Simulation summary

δ-tungsten carbide, under 7.5 GPa
functional: r²SCAN
bulk resistivity at room temperature: 11.6 uOhm cm
lab value: WC (P-6m2) at ambient pressure: resistivity = 19.2 μΩ cm (printed as conductivity)

TaAl$_3$ (tantalum trialuminide) (I4/mmm), in the unit cell of HfAl$_3$
functional: PBEsol
remark: doubtful
bulk resistivity at room temperature: 33.1 uOhm cm
lab value: unstrained TaAl3 (I4/mmm): resistivity = 141.9 μΩ cm

TiWCo6 (P-6m2)
functional: PBEsol
bulk resistivity at room temperature: 13.1 uOhm cm

rock-salt TiC (Fm-3m), -1.2% biaxial strain in the (001) plane
functional: PBEsol
bulk resistivity at room temperature: 11.4 uOhm cm
lab value: unstrained TiC (Fm-3m): resistivity = 50 μΩ cm (293 K, density 4.5 g/cm3)